| Compound | Symmetry | Case | Theory | Remark | Result |
|---|---|---|---|---|---|
| an extra Pd atom in amorphous WN | - | relaxed from the largest voids, mean over sites | r²SCAN | this method missed its lab check; a learned potential made the glass; the glass settled further at some sites; other atoms move most in some hops; single hops understate the barrier to diffusion | barrier of the easiest single hop 1.45 eV; solution energy at the easiest hop's saddle (against bulk Pd) 2.33 eV |
| S substituting for Al at the metastable form of the coincidence interface of RuAl(110) with O-terminated α-quartz SiO2(0001) | - | substituting on the most compressed Al site, one solute atom per 1.26 nm², matched at 10:6 surface cells, rotated by 0°, SiO2 strained by 1.1% and -1% | r²SCAN | not checked against measurements; an idealized interface, with no sites tried inside the SiO2; the partner has distorted; the clean interface may be only metastable; may not be fully relaxed; the host has moments that may be an artifact; the interface was relaxed in a higher electronic state | segregation energy from a substitutional site in bulk RuAl (negative if bound) -0.49 eV |
| gas-phase reaction W(C2Me2)(CO)5 → W(C2Me2)(CO)4 + CO | - | C2Me2: 2-butyne | a collision-limit estimate on r2SCAN-D4//PBE0-D3(BJ) | not checked against measurements | log10 of an upper bound on the high-pressure rate constant in s⁻¹ (200 °C) 6.9; log10 of an upper bound on the high-pressure rate constant in s⁻¹ (300 °C) 8.7; log10 of an upper bound on the high-pressure rate constant in s⁻¹ (400 °C) 9.9 |
| otherwise H-covered Si(001)-2×1 with unrebonded SB steps | - | reaction SiH3CH3(g) → SiH2CH3* + H* (dissociative adsorption) at two neighbouring atoms of a step's edge (bare Si and bare Si), 4.73 nm² cell | transition-state theory on HSE06-D3(BJ)//r2SCAN+rVV10 | r2SCAN+rVV10 missed its lab check on barriers; a spin crossing wasn't calculated | log10 of the rate of crossing the barrier in s⁻¹ (from the gas at 1 Torr, per free site, 400 °C) 3.4; log10 of the rate of crossing the barrier in s⁻¹ (from the gas at 1 Torr, per free site, 600 °C) 3.0; log10 of the rate of crossing the barrier in s⁻¹ (from the gas at 1 Torr, per free site, 800 °C) 2.9; log10 of the rate of crossing the barrier in s⁻¹ (from the gas at 1 Torr, per free site, 1000 °C) 2.8; log10 of the rate constant of crossing the barrier in s⁻¹ (from the adsorbed state, 400 °C) 11.2; log10 of the rate constant of crossing the barrier in s⁻¹ (from the adsorbed state, 600 °C) 11.4 |
| a-In–Ga–Zn–O with cation ratio In:Ga:Zn = 1:3:6 | - | O atom (bonded to 2 Ga and 1 Zn; 2.94 Å from the defect) at an O vacancy (charge 0; the missing O was bonded to 1 Ga and 3 Zn; nearest metals Zn at 1.5 Å, Ga at 1.5 Å, Zn at 2.0 Å, Zn at 2.3 Å and Zn at 3.4 Å) | r²SCAN | such values missed their lab check; a learned potential made the glass | quadrupole coupling C_Q of ¹⁷O 5.75 MHz; field-gradient asymmetry η 0.55 |
| bare Co(0001) | - | reaction Ru(tmm)(CO)3 → C7H5O3Ru* + H* (by C-H scission; Ru(tmm)(CO)3 = tricarbonyl(trimethylenemethane)ruthenium) at a full inhibitor layer of ethanol (bound by EtOH → C2H5O* + ½ H2; 5.4 per nm²), less one molecule per cell,, 1.47 nm² cell | r2SCAN+rVV10 | not checked against measurements; the inhibitors move aside, over an unknown barrier; the reference layer relaxed to a lower form; the top may be a constrained point on the way into the layer | transition-state energy (relative to the separated reactants) 0.55 eV; shift of the transition-state energy by the inhibitor (inhibited less uninhibited surface, each at its best site) 2.94 eV |
| amorphous Al2O3 with 7.2 OH/nm² | - | butanoic acid adsorbed, cell footprint 1.11 nm² | r2SCAN+rVV10 | one patch of a glass that a learned potential made; the slab has a lower form | change in the cell's dipole moment on adsorption (positive if its positive end points outward) 0.38 e Å; zero-point correction to the adsorption energy 0.02 eV; harmonic entropy of adsorption (250 °C, 1 bar) -204 J/(mol K) |
| aqueous cleavage of the Si-O bond of Si(OH)3-OH by HO2⁻ (keeping its O-O bond) | - | extra explicit waters: 3, etchant: 1 M, mechanism: associative | ωB97M-V/SMD//B3LYP-D4 | this method missed its lab check | gas-phase electronic part of the Gibbs energy barrier at 25 °C 72.6 kJ/mol; continuum solvation part of the Gibbs energy barrier at 25 °C -5.7 kJ/mol; zero-point part of the Gibbs energy barrier at 25 °C -7.8 kJ/mol; thermal enthalpy part of the Gibbs energy barrier at 25 °C -0.2 kJ/mol; entropic (-TΔS) part of the Gibbs energy barrier at 25 °C 0.5 kJ/mol |
| aqueous [Sc(OH)(H2O)5]²⁺ | - | octahedral, singlet | ωB97M-V/SMD//B3LYP-D4 with no outer waters | - | HOMO energy -11.466 eV; LUMO energy (may be a diffuse state) 0.328 eV; continuum solvation energy -924.5 kJ/mol; dipole moment (about the center of mass) 8.28 D |
| InGaZnO4 in a low-density amorphous state at 5.24 g/cm³ | - | O atom (bonded to 2 In and 2 Zn; 3.78 Å from the defect) at interstitial H (charge +1; as a hydroxyl; nearest metals Ga at 2.4 Å, In at 2.6 Å, Zn at 3.2 Å, Zn at 3.4 Å and Ga at 3.8 Å) | LAK on r2SCAN geometries | such values missed their lab check; a learned potential made the glass; the structure isn't a minimum in HSE06 | quadrupole coupling C_Q of ¹⁷O 1.98 MHz |
| Hf5Sn4 | P63/mcm | r2SCAN structure | r2SCAN+SOC + Boltzmann transport with a constant mean free path | the same calculation in r2SCAN missed its lab check; so anisotropic that a polycrystal's value can lie far from the mean | ordinary weak-field Hall coefficient at 295 K (negative if electron-like) (field along a) 2.06 ×10⁻¹⁰ m³/C; ordinary weak-field Hall coefficient at 295 K (negative if electron-like) (field along c) 4.51 ×10⁻¹⁰ m³/C; ordinary weak-field Hall coefficient at 295 K (negative if electron-like) (averaged over directions) 2.88 ×10⁻¹⁰ m³/C |
| amorphous HfO2 between Ru(0001) electrodes | - | O atom (bonded to 2 Hf at 2.00 to 2.03 Å and 1 Ru at 2.32 Å; 2.4 Å into the amorphous HfO2 from the electrode's outer plane) in a stack | PBEsol ΔSCF on r2SCAN geometries | atoms' shifts narrowly missed their lab check; one small model of the interface; the stack has a lower, rebuilt form; the shift's zero is unsure by a few tenths of an eV | core-level O 1s binding-energy shift (relative to the mean line 3 to 5.5 Å from the metal in the amorphous HfO2) -0.17 eV; initial-state part of the O 1s shift (relative to the mean line 3 to 5.5 Å from the metal in the amorphous HfO2) 0.27 eV; final-state (screening) part of the O 1s shift (relative to the mean line 3 to 5.5 Å from the metal in the amorphous HfO2) -0.44 eV |
| amorphous Ga2O3 | - | Ga atom (bonded to 5 O; 1.98 Å from the defect) at an O vacancy holding one H (charge +1; as H on metal; the missing O was bonded to 3 Ga; nearest metals Ga at 1.8 Å, Ga at 2.0 Å, Ga at 2.3 Å, Ga at 3.1 Å and Ga at 3.2 Å) | r²SCAN | such values missed their lab check; a learned potential made the glass | quadrupole coupling C_Q of ⁷¹Ga -27.1 MHz; field-gradient asymmetry η 0.67 |
| clean (001)-oriented slab of monoclinic HfO2 | - | etch step HCl(g) → Cl (on 2 Hf) + H (on 1 O) (HCl splitting its H-Cl bond, starting over Hf and O), simulation cell with a 1.06 nm² cross-section parallel to the surface | RPBE//r2SCAN+rVV10 | not checked against measurements; other bonds change too; the surface is metastable, as it has a lower form | energy of the same dissociation (from the separated reactants to its lowest product found, which may be bonded otherwise than in the equation) -2.05 eV |
| the aqueous cleavage of the Ge-Ge bond of Ge(SiH3)2(OH)-GeH3 (a cluster model of SiGe) by water | - | 3 further explicit waters, in pure water, associative path | ωB97M-V/C-PCM//B3LYP-D4 | this method missed its lab check | Gibbs energy of the reactant complex relative to the separated reactants (25 °C) 18.3 kJ/mol; Gibbs energy of the first intermediate relative to the separated reactants (adduct, 25 °C) 139.2 kJ/mol; Gibbs energy of the second transition state relative to the separated reactants (Ge-Ge breaks, 25 °C) 152.9 kJ/mol; Gibbs energy of the second intermediate relative to the separated reactants (with the bond broken and a new group on the center, 25 °C) 150.3 kJ/mol; Gibbs energy of the third intermediate relative to the separated reactants (with the bond broken and a new group on the center, 25 °C) 136.2 kJ/mol; Gibbs energy of the product complex relative to the separated reactants (25 °C) 23.0 kJ/mol |
| RuAl | Pm-3m | free-standing 3.01 nm thick (111) film, 35 atomic layers, both faces Al-terminated | RPBE on rescaled r2SCAN geometries | this method missed its lab check on elements' work functions | work function 4.39 eV |
| cyclo[CH2CH2CHCHCH2CHCHCH]* → cyclo[CH2CHCHCHCH2CHCHCH]* + H* on Al-terminated θ-CuAl2(001) | - | - | rev-vdW-DF2 | - | C-H distance in the transition state (breaking bond) 1.60 Å; magnitude of the transition state's imaginary frequency (rigid slab) 1027 cm-1; net Bader charge on the adsorbate in the transition state -2.78 e; zero-point correction to the forward barrier -0.23 eV |
| gas-phase reaction Sn(NH2)2(NMe2)2 → Sn(NH2)2(NMe2) + NMe2 | - | - | a collision-limit estimate on r2SCAN-D4//PBE0-D3(BJ) | not checked against measurements | log10 of an upper bound on the high-pressure rate constant in s⁻¹ (200 °C) -1.2; log10 of an upper bound on the high-pressure rate constant in s⁻¹ (300 °C) 2.5; log10 of an upper bound on the high-pressure rate constant in s⁻¹ (400 °C) 5.1 |
| gas-phase CF3CH2CHF2 fragmenting into CHF2CHCF3 and atomic hydrogen | - | parent molecule: 1,1,1,3,3-pentafluoropropane | r2SCAN-D4//ωB97X-D3(BJ) | not checked against measurements | bond dissociation energy at 0 K 4.20 eV |
| tetragonal (P42/nmc) ZrO2 with Si on 6.25% of the cation sites | - | clamped to the polar phase's (111) plane at -2% biaxial strain, in its own lowest orientation, one quasi-random Zr30Si2O64 cell | r2SCAN+rVV10 | - | effective coordination number of Si 4.0; mean bond length of Si 1.671 Å; effective coordination number of Zr 6.4; mean bond length of Zr 2.136 Å; effective coordination number of O 3.0; mean bond length of O 2.076 Å |
| gaseous HfF4(py) | - | py: pyridine | PBE0-D3(BJ) | - | dipole moment 7.66 D; HOMO energy -8.70 eV; calculated HOMO-LUMO gap 6.55 eV; zero-point energy 260.8 kJ/mol; standard entropy at 298 K 463 J/(mol K); harmonic wavenumber of the strongest infrared band 612 cm-1 |
| amorphous SiO2 with 4.1 OH groups/nm² | - | Si atom (in C4H13N2Si; bonded to H and 2 N, and to O of the surface) of the adsorbed product of the step O-H* + SiH(NMe2)3 → O-SiH(NMe2)2* + HNMe2, θ = 0.69 nm⁻² | HSE06 ΔSCF on r2SCAN+rVV10 geometries | not checked against measurements; one small patch, and a learned potential made the glass; the surface is metastable, as it has a lower form; the product may have lower forms | core-level Si 2p3/2 binding-energy shift (relative to Si bonded to H and 3 N in gaseous SiH(NMe2)3) 1.09 eV |
| adsorbate-free monoclinic WO3(001) surface | - | ordered monolayer of the sulfonic acid C6H6O3S (R-SO3H → RSO3* + H*, R = phenyl, H* on a surface anion) | optB88-vdW on rev-vdW-DF2 geometries | not checked against measurements; a small difference, which magnifies errors; at one density or more, protons moved, so the layer isn't quite the equation's product | reaction energy per added molecule (on going from 1.84 to 3.69 per nm², negative if favourable) -1.9 eV |
| gaseous As(OEt)3⁻ | - | doublet, anion of: triethoxyarsine | ωB97X-D3(BJ) | the ion is at best metastable | zero-point energy 5.685 eV |